DFT results

r2SCANh gives Mg3CrS4 [I4/mcm] a volume of 17.4 Å³ per atom.